| formula | theory | remark | result |
|---|---|---|---|
| the reaction MoO2F* → MoOF* + O* on Mo(110) | harmonic transition-state theory on RPBE//rev-vdW-DF2 | - | log10 k_fwd (s⁻¹) at 200 °C 10.5; log10 k_fwd (s⁻¹) at 300 °C 10.9; log10 k_fwd (s⁻¹) at 400 °C 11.1; log10 of the backward rate constant in site⁻¹ s⁻¹ at 300 °C and unit coverages 6.9 |
| ring cleavage of surface-bound cyclo[C(CH)CH(O)CHCCCH] to give the open-chain species CHCCHCCCHCHO* on Ru(101̄1) | harmonic transition-state theory on r2SCAN+rVV10//rev-vdW-DF2 | the same calculation in rev-vdW-DF2 missed its lab check on barriers | log10 k_fwd (s⁻¹) at 200 °C 3.8; log10 k_fwd (s⁻¹) at 300 °C 5.5; log10 k_fwd (s⁻¹) at 400 °C 6.8; common logarithm of the rate constant of the back reaction in s⁻¹ at 300 °C -2.7 |